First-principles data

In$_3$As$_2$Sb (space group Immm, No. 71) | r2SCAN meta-GGA | lattice parameter a 4.032 Å | unit cell dimension b 5.851 Å | c-axis length 12.58 Å | ρ$_{calc}$ 6.892 g/cm3 | average nearest-neighbour interatomic distance 2.823 Å | shortest As nearest-neighbour distance 2.782 Å
TiIrO$_4$ (space group I4$_1$md, No. 109) | HSE06 hybrid DFT | computed bandgap 0.00 eV